Computed values

LAK gives Fe2GeO4 in Fd-3m a net spin moment of 1.14 μB/atom.
GGA-PBEsol gives orthorhombic NiCu3 in No. 67 a net spin moment of 0.06 μB/atom.
GGA-PBEsol predicts that monoclinic Na2VMoO4 in No. 12 (+3% equibiaxial strain in (010)) (remark: doubtful) has a net spin moment of 0.10 μB/atom.
When CoFe (Pm-3m) is measured, the saturation moment per atom is 2.42 μB (ordered alloy). GGA-PBEsol gives rhombohedral CoFe in No. 166 a net spin moment of 1.94 μB/atom.